DFT results

GGA-PBE predicts that ordered Hf0.5Ti0.5O2 (Pc, No. 7) (on the lattice of HfZrO4) has a directionally averaged hole effective mass (harmonic mean) of 1.214 m_e.
GGA-PBE gives SnHf5N8 (F-43m) a directionally averaged hole effective mass (harmonic mean) of 0.580 m_e.
RPBE gives ZrGeO4 (I-4m2, No. 119) (remark: doubtful) a directionally averaged hole effective mass (harmonic mean) of 5.542 m_e.
PBE+D3(BJ) gives AlB2N3 (P6_3/mmc, No. 194) (at 1.5 GPa) a directionally averaged hole effective mass (harmonic mean) of 2.405 m_e.
DFT-LDA gives CsBr (Fm-3m, No. 225) (on the lattice of CsCl) (remark: doubtful) a directionally averaged hole effective mass (harmonic mean) of 1.272 m_e.
GGA-PBE gives GeYSbS4 (I-4m2, No. 119) (remark: doubtful: the gap is so narrow that the bands may be inverted) a directionally averaged hole effective mass (harmonic mean) of 0.080 m_e.
PBE+D3(BJ) predicts that Zn2SO4 (P2/c, No. 13) (+0.75% biaxial strain in the (001) plane) has a directionally averaged hole effective mass (harmonic mean) of 0.674 m_e, an energy difference ΔE with respect to the unstrained lattice of 0.233 meV per atom and a mean in-plane stress σ_∥ (positive = tensile) of 0.587 GPa.
GGA-PBEsol predicts that ordered Ge0.25Si0.75C (P3m1, No. 156) (+1.5% uniaxial strain along [0001], other dimensions held) has a directionally averaged hole effective mass (harmonic mean) of 0.570 m_e, an energy difference ΔE with respect to the unstrained lattice of 3.699 meV per atom and a σ_uniaxial (tensile > 0) of 7.557 GPa.
GGA-PBE gives gamma-CuI a directionally averaged hole effective mass (harmonic mean) of 0.413 m_e. In the lab, it shows a hole mass of 1.4 m_e (from emission band temperature shift, exciton-electron collision emission).
GGA-PBEsol predicts that Cr4BiLiO8 (I-4m2, No. 119) (+1.2% uniaxial strain along [100]) (remark: doubtful) has a directionally averaged hole effective mass (harmonic mean) of 1.934 m_e.
r2SCAN meta-GGA gives ordered Mg0.5Zn0.25Hg0.25S0.25Te0.75 (Pmm2, No. 25) (+1% biaxial strain in the (001) plane) a directionally averaged hole effective mass (harmonic mean) of 0.570 m_e, an energy difference ΔE with respect to the unstrained lattice of 0.879 meV per atom and a mean in-plane stress σ_∥ (positive = tensile) of 0.465 GPa.
PW91 gives ordered TlInI0.5Cl0.5Br (P4mm, No. 99) a directionally averaged hole effective mass (harmonic mean) of 0.430 m_e.